DFT results

Compound; Space group; Theory; Result
BaSn2Bi2Sb2; R-3m; r²SCAN+rVV10; "crystal density 7.14 g/cm3; energy relative to competing phases 9 meV per atom; atomization energy per atom 3.22 eV/atom; N(E_F) 0.02 per eV per atom"
NaBiSn2Te4; C2/m; r2SCAN meta-GGA; volume 33.0 Å3/atom
Hg3NbF6; P-31m; r²SCAN, for the best-conducting or the mean polarisation; "interband onset energy (interband ε₂ = 1, best-conducting or average polarisation) 6.10 eV; lowest plasmon energy for the most conductive or the average polarisation 3.82 eV"
SrPd3Zn2; P-3m1; r2SCAN meta-GGA; E_f -0.57 eV/atom